DFT results

alpha-quartz SiO2 (P3221), As on Si's site next to interstitial H, charge -1, spin 1/2, about C1 symmetry, nucleus: O with 1 Si at 1.60 Å and 1 As at 1.87 Å, 1.87 Å from the atom with the most spin
functional: r2SCAN on HSE06 geometries
remark: this charge is never the stable one; in a test radical the isotropic part was over 25% off the all-electron value
isotropic hyperfine parameter a for ¹⁷O: -7.68 MHz
uniaxial hyperfine constant b of the oxygen-17 nucleus (A∥ = a + 2b): -5.96 MHz

monoclinic hafnium(IV) oxide (No. 14), F–N defect pair (F_O–N_i), charge +1, spin 1/2, on the O site with 3 Hf at a mean 2.08 Å, about C1 symmetry, nucleus: O with 4 Hf at 2.13 to 2.27 Å, 2.77 Å from the atom with the most spin
functional: DD-PBE0 on HSE06 geometries
remark: this charge is never the stable one
isotropic hyperfine parameter a for ¹⁷O: -14.1 MHz
uniaxial hyperfine constant b of the oxygen-17 nucleus (A∥ = a + 2b): -4.61 MHz
¹⁷O quadrupole coupling constant: -0.86 MHz
net spin within the atom's Voronoi cell: 0.028 electrons